Computed values

We ran ωB97X-D3(BJ) on gaseous ZrMe⁺ (triplet, cation of: methylzirconium) and found that its d(Zr–C) is 2.120 Å. When gaseous Zr(tBu)Cl3⁻ (doublet, anion of: (tert-butyl)trichlorozirconium) is calculated with ωB97X-D3(BJ), the Zr–C interatomic distance (central atom to ligand) is 2.266 Å, the Zr–Cl interatomic distance (central atom to ligand) is 2.445 Å, the min ∠C-Zr-Cl is 97 degrees, the max. bond angle C-Zr-Cl is 122 degrees, the minimum bond angle θ(Cl–Zr–Cl) is 105 degrees and the maximum Cl–Zr–Cl valence angle is 131 degrees. We ran PBE0-D3(BJ) on gaseous Zr(CH2Ph)Cl3 and found that its Zr-C internuclear separation (center-ligand) is 2.240 Å, its d_min(Zr-Cl), central atom to ligand is 2.334 Å, its longest Zr-Cl bond length, centre to ligand is 2.362 Å, its central Zr atomic charge from intrinsic atomic orbitals is 1.29 e and its QTAIM charge on the central Zr is 2.29 e. When gaseous ZrEt4 is calculated with PBE0-D3(BJ), the Zr-C internuclear separation (center-ligand) is 2.226 Å, the central Zr atomic charge from intrinsic atomic orbitals is 1.46 e and the QTAIM charge on the central Zr is 2.18 e. We ran PBE0-D3(BJ) on gaseous Zr(tBu)Cl3 and found that its Zr-C internuclear separation (center-ligand) is 2.179 Å, its Zr-Cl internuclear separation (center-ligand) is 2.339 Å, its central Zr atomic charge from intrinsic atomic orbitals is 1.29 e and its QTAIM charge on the central Zr is 2.27 e. We ran PBE0-D3(BJ) on gaseous ZrEt (remark: a ground state's spin is unsure) and found that its Zr-C internuclear separation (center-ligand) is 2.142 Å, its central Zr atomic charge from intrinsic atomic orbitals is 0.28 e and its QTAIM charge on the central Zr is 0.52 e. When gaseous ZrEt⁻ (triplet, anion of: ethylzirconium) is calculated with ωB97X-D3(BJ), the Zr–C interatomic distance (central atom to ligand) is 2.267 Å. When gaseous Zr(CH2tBu)Cl3⁻ (doublet, anion of: trichloro(neopentyl)zirconium) is calculated with ωB97X-D3(BJ), the Zr–C interatomic distance (central atom to ligand) is 2.266 Å, the Zr–Cl interatomic distance (central atom to ligand) is 2.444 Å, the min ∠C-Zr-Cl is 97 degrees, the max. bond angle C-Zr-Cl is 123 degrees, the minimum bond angle θ(Cl–Zr–Cl) is 104 degrees and the maximum Cl–Zr–Cl valence angle is 132 degrees. We ran ωB97X-D3(BJ) on gaseous ZrEtCl⁻ (doublet, anion of: chloro(ethyl)zirconium) and found that its Zr–C interatomic distance (central atom to ligand) is 2.232 Å, its d(Zr–Cl) is 2.424 Å and its angle subtended at Zr by C and Cl is 142 degrees. When gaseous Zr(iBu)(NMe2)3 is calculated with PBE0-D3(BJ), the Zr-C internuclear separation (center-ligand) is 2.270 Å, the Zr-N internuclear separation (center-ligand) is 2.037 Å, the central Zr atomic charge from intrinsic atomic orbitals is 1.35 e and the QTAIM charge on the central Zr is 2.32 e. We ran ωB97X-D3(BJ) on gaseous ZrMe3⁻ (singlet, anion of: trimethylzirconium) and found that its Zr–C interatomic distance (central atom to ligand) is 2.252 Å, its minimum bond angle θ(C–Zr–C) is 118 degrees and its maximum C–Zr–C valence angle is 119 degrees. We ran ωB97X-D3(BJ) on the gas-phase ligand exchange ZrCl4 + Al(CH3)3 → Zr(CH3)Cl3 + Al(CH3)2Cl and found that its Zr–C internuclear separation for the new bond in the first-listed product is 2.17 Å, its Mayer bond order of the new Zr-C bond in the first product is 1.09, its Zr Hirshfeld charge (first product) is 0.66 e, its new Al–Cl bond length in the second product is 2.11 Å, its Mayer bond order (MBO) of the newly formed Al–Cl bond in the second product is 1.14 and its Hirshfeld charge at the Al center of the second product is 0.58 e.